Computed values

1. (100)-oriented Si₀.₅Ge₀.₅ with a 2×1 surface whose dimer atoms each carry one F, etch step (*Si)2SiF2 + HF(g) → (*Si)SiF3 + *SiH (HF breaking the Si-Si back bond; once the site has reacted with 1 F2), central Si, starting bonds to F/F/Si/Si = 1.59/1.59/2.33/2.34 Å, dissociation of the 2.34 Å bond, 1.22 nm² per cell: HSE06-D3(BJ)//r2SCAN+rVV10 with a ωB97M-V cluster correction (remark: r2SCAN+rVV10 missed its lab check on barriers; one random arrangement of the alloy) activation barrier relative to the adsorbed reactants 1.68 eV, E(TS) − E(separated reactants) 1.26 eV, Ea (reverse) 2.55 eV
2. parallel bilayer of GaSe in AbbA AbbA stacking, stacking written from the bottom layer up, anion sites capitalized: rev-vdW-DF2 (remark: not checked against measurements; sensitive to the choice of valence shells) relative energy with respect to AbbA BccB stacking 67.55 meV per unit cell, vdW gap d_vdW (atomic plane to atomic plane) 3.874 Å
3. dissociation of adsorbed CH₃NHCH into adsorbed CH₃NHC and H on Ir(111): RPBE//rev-vdW-DF2 (remark: not checked against measurements) reaction energy relative to isolated adsorbed species, without coadsorbate interactions -0.39 eV
4. fluorinated wurtzite ZnO(10-10), with 11.9 F per nm², ligand transfer F* + Al(C2H5)3 → C2H5* + AlF(C2H5)2, which hands C2H5 to a top Zn atom (originally bonded to 4 F and 1 O), 1.34 nm² cell: r2SCAN+rVV10 (remark: this method missed its lab check on barriers; a higher saddle may lie on the way; a lower path may exist; a structure isn't fully relaxed; its electronic state is in doubt; the surface is metastable, as it has a lower form) activation barrier relative to the adsorbed state 0.14 eV
5. reaction of the NH₂O⁻ anion with Si(OSiH₃)₃–OH (model compound for SiO₂) that cleaves the Si–O linkage in water, explicit solvation by 3 further H2O, 1 mol dm⁻³ etchant, by an associative mechanism: PBE0-D3(BJ)/SMD//B3LYP-D4 (remark: this method missed its lab check) G_rel of the reactant complex (RC) at 25 °C, with the infinitely separated reactants set to zero -25.0 kJ mol⁻¹, ΔG_TS1 relative to the sum of the isolated reactants (Si–O bond making, T = 25 °C) 34.1 kJ mol⁻¹, relative free energy ΔG of the adduct IM1 at 25 °C (separated reactants taken as zero) 2.1 kJ mol⁻¹, G(TS2) − ΣG(isolated reactants) for the Si–O bond-forming step at 25 °C 50.3 kJ mol⁻¹, relative Gibbs energy of the adduct INT2 (25 °C, separated reactants as zero) 30.5 kJ mol⁻¹, free energy of the third transition state (Si-O bond breaking with hydrogen transfer) with respect to the isolated reactants at 25 °C 39.2 kJ mol⁻¹
6. Al₀.₈₃Sc₀.₁₇N (wurtzite), La content 12.5% of cation sites, fully relaxed, single Al₃₄Sc₈La₆N₄₈ SQS, single domain: LDA (remark: the same calculation in r2SCAN+rVV10 missed its lab check) piezoelectric modulus d33 18.3 pm/V, piezoelectric modulus d31 -7.6 pm/V, piezoelectric modulus d15 -7.2 pm/V, effective d33,f of a film clamped by its substrate, along c 10.19 pm/V
7. normal spinel MgAl₂O₄, interstitial chlorine atom: DD-RSH-CAM (remark: a lower state may be missing; not converged with the cell's size; the guest may have taken a host atom's site; this method missed its lab check on levels) zero-phonon transition energy for hole capture by the q = -1 defect 5.07 eV, relaxation energy E_rel (hole capture, initial charge -1) 2.10 eV, avg. phonon energy (h⁺ capture at q = -1) 66 meV, lower limit on the Huang–Rhys factor for hole capture by a center of charge -1 31.8, classical activation energy for non-radiative capture of a hole by the defect with charge -1 1.05 eV, peak emission energy Eem for hole capture at charge -1 (if radiative) 2.97 eV
8. HF(ads) on Mo(110): optB88-vdW//rev-vdW-DF2 (remark: the same calculation in rev-vdW-DF2 missed its lab check) ΔE_ads (negative for stable adsorption) -0.32 eV
9. the gas-phase reaction MoO2Br2 + SiH3OH → MoO2(OSiH3)Br + HBr, second reactant: a molecular model of a lone silanol, in its smallest model; surface modeled: silica: CCSD(T)//ωB97X-D3(BJ) (remark: not checked against measurements; its basis overbinds saddles with such heavy atoms, so the barrier is probably too low) ΔH‡(298 K) relative to separated reactants on the singlet surface 34.8 kJ mol⁻¹
10. appearance of F⁺ from gaseous IrF₂Cl₂ under electron impact (co-products: IrFCl₂ + 2 e⁻): r2SCAN-D4//ωB97X-D3(BJ) (remark: not checked against measurements) thermochemical onset at 0 K 21.33 eV
11. La-substituted rutile TiO₂ with interstitial hydrogen (8-f.u. supercell, 1 La_Ti, 1 H_i), stress-free P1 cell, most stable atomic arrangement found, axes from the ideal rutile unit cell (a ≤ b): PBEsol (remark: the same calculation in PBEsol on the r2SCAN+rVV10 structure missed its lab check; the rutile cell is partly reconstructed) electronic dielectric constant along a 5.45, high-frequency dielectric constant along b 5.60, ε∞ (E ∥ c) 6.44
12. the gas-phase ion-pair formation e⁻ + SiClBr2I → SiClBr2⁺ + I⁻ + e⁻: PBE0-D3(BJ)//ωB97X-D3(BJ) (remark: not checked against measurements) thermochemical onset at 0 K 7.76 eV
13. a-Si₃N₄ with mixed NH₂/NH termination (restructured, HF uptake of 0.9 molecules nm⁻²), 1.16 nm^2 surface supercell: HSE06//r2SCAN+rVV10 (remark: a rebuilt layer, which a real surface needn't reach; one patch of a glass that a learned potential made) highest occupied state of the slab's upper half relative to the vacuum level -5.54 eV, conduction band minimum of the slab's upper half relative to vacuum -0.81 eV
14. gas-phase dissociative ionization e⁻ + InMe(OSiH3) → InMe + SiH3O⁺ (rearranged) + 2 e⁻: B2GP-PLYP-D3(BJ)//ωB97X-D3(BJ) (remark: not checked against measurements) thermochemical onset at 0 K 8.92 eV
15. gaseous ZrH3, name: zirconium trihydride: ωB97X-D3(BJ) net Hirshfeld charge on the Zr atom 0.60 e, Hirshfeld charge q(H) per atom -0.20 e, Zr Hirshfeld spin population 0.99, per-atom H Hirshfeld spin population 0.00
16. Ni at the symmetric Σ7 [1̄11] tilt grain boundary on the (321) plane in bcc W, one segregated atom for every 0.94 nm² of boundary: PBEsol (remark: only its sign in r2SCAN was checked against measurements) change in Griffith work of interfacial separation per solute atom (Rice-Wang, negative if embrittling), solute at the energetically preferred site on either fracture surface -0.21 eV